At the SOGGA level, the (100) face of GaRh3 (Pmmn, no. 59) (8.7-Å-thick slab) shows a calculated band gap of 0.00 eV.
According to r²SCAN+D3(BJ)-ATM, a neutral Cd-on-Te antisite (site 1 of 2) in Cd4Se3Te (P3m1) (48-atom cell) (remark: doubtful: the moment doesn't fit the electron count, so bands are partly filled on this k-mesh) has a net spin moment of the cell of 1.556 μB and a largest spin moment on one atom of 0.170 μB.
At the r2SCAN level, the (100) face of PtCo2Fe (I-4m2, no. 119) (3.6-Å-thick slab) shows a surface energy of 2.30 J/m2.
At the HSE06 level, a neutral missing Cu atom in Cu3YO4 (Pm-3n, no. 223) (32-atom host supercell) (remark: doubtful: the average over energy may be far from the value at the Fermi level itself, and can even change the other way) shows a density of states within about 0.4 eV of the Fermi level of 0.286 states/eV per atom.
According to BEEF-vdW, the (100) surface of Sr4Au2N (I4/mmm) (12.6 Å film) has a work function of 2.77 eV.
At the r2SCAN level, RhCuGe (P-62m, no. 189) (remark: doubtful: two programs disagree under PBEsol) shows a lattice constant c of 3.320 Å.
According to HSE12s, a neutral Al-on-Ag antisite (site 3 of 3) in Ag5Al (P4/mmm) (24-atom cell) has a density of states within about 0.4 eV of the Fermi level of 0.223 states/eV per atom.
According to LDA, the (10-10) surface of NiAs-type CoS (P63/mmc) (14.3 Å film) has a density of states within about 0.2 eV of the Fermi level of 0.896 states/eV per atom.
According to HSE06, a neutral Si vacancy (next to 4 Hf, 4 Si and 1 Ti) in HfTiNbSi6 (Cm) (36-atom cell) has a density of states within about 0.4 eV of the Fermi level of 0.439 states/eV per atom.
At the PBEsol level, the (100) face of SnAg2CaS4 (I-42m, no. 121) (12.2-Å-thick slab) shows a calculated band gap of 1.40 eV.
At the HSE06 level, Yb4H4BrCl3 (I4mm, no. 107) shows a volume of 18.7 Å³/atom.
At the LDA level, the (001) face of NiLaGe2 (Cmcm, no. 63) (8.4-Å-thick slab) shows a density of states within about 0.2 eV of the Fermi level of 0.611 states/eV per atom.
At the HSE06 level, a neutral missing Te atom (6-fold site) in HgIn2Te2 (P-1, no. 2) (30-atom host supercell) shows a density of states within about 0.4 eV of the Fermi level of 0.302 states/eV per atom.
According to r²SCAN+D3(BJ)+SOC, Zr4HfC4N (I4/mmm, no. 139) (remark: doubtful: it includes the strain energy of another functional's geometry) has an energy of formation of -1.30 eV/atom.
According to r2SCAN, a neutral P self-interstitial in Al6PAsSb4 (P1, no. 1) (48-atom supercell, referenced to the pure elements) has a defect formation energy of 1.98 eV.
At the LDA level, W2IrPt (P4/mmm) shows a calculated band gap of 0.00 eV.